{"compound": "Ti10PtSb5", "space_group": "I422, tetragonal", "system": "neutral Ti_Sb (next to 10 Ti), relative to the pure elements, supercell of 32 atoms", "method": "HSE", "remark": "doubtful: it includes the strain energy of another functional's geometry", "defect formation enthalpy ΔH_f [eV]": 2.4}
{"compound": "Sc3TiNiPd3", "space_group": "C2/c, monoclinic", "method": "PET-OMat-S (machine-learned potential)", "Hill shear modulus [GPa]": 32.33, "E_VRH [GPa]": 88.66, "highest phonon frequency at q = 0 for the cell used in the calculation [cm⁻¹]": 275.8, "mixing energy relative to Sc3TiPd4 and Sc3TiNi4 in the I4/mmm structure [meV per atom]": 11.04, "VRH Poisson's ratio": 0.371, "longitudinal wave velocity of the polycrystalline aggregate [km s⁻¹]": 4.825}
{"compound": "Ca2Pd3Sb2 (100) surface", "space_group": "C2/m, monoclinic", "system": "14.9 Å thick layer", "method": "HSE", "calculated energy band gap [eV]": 0.0}
{"compound": "Ir2PtAl3", "space_group": "P4/mmm, tetragonal", "method": "GGA-PBEsol", "average volume per atom [Å³ per atom]": 14}
{"compound": "Au2Ag3", "space_group": "C2/m, monoclinic", "method": "PET-OMAD-S (machine-learned potential)", "min. optical phonon freq. at Γ (imag. as negative) [cm⁻¹]": 81.97}
{"compound": "Au6InSb", "space_group": "Pmm2", "method": "GGA-PBEsol", "average volume per atom [Å³ per atom]": 18}
{"compound": "ordered Cd0.25Hg0.75O", "space_group": "Pm, monoclinic", "method": "r²SCAN+D3(BJ)", "onset energy of strong light absorption (abs. coeff. 10/μm) [eV]": 2.504, "reflectivity at 589 nm [%]": 20.50, "index of refraction at 589 nm": 2.599, "imaginary part of the refractive index at 589 nm": 0.352, "index of refraction at 193 nm": 1.873, "imaginary part of the refractive index at 193 nm": 1.149}
{"compound": "Hf2AlGa5", "space_group": "Cmmm", "method": "r²SCAN", "calculated energy band gap [eV]": 0.0}